Nb2WVO8 (Cmm2), (010) surface, 3.4 Å film; SevenNet-l3i5 (machine-learned potential) (remark: not the ground state); surface energy γ 0.95 J m⁻²
Si2C(010) (C222_1), 3.7 Å thick film; BLYP (remark: doubtful: it includes the strain energy of another functional's geometry); surface energy γ 0.52 J m⁻²
TiAg2BaSe4(001) (I222), 12.6 Å thick film; DFT (PBEsol); surface energy γ 0.27 J m⁻²
LiMg2Ag (Fm-3m), (110) surface, 4.7 Å film; SevenNet-l3i5 (machine-learned potential); surface energy γ 0.53 J m⁻²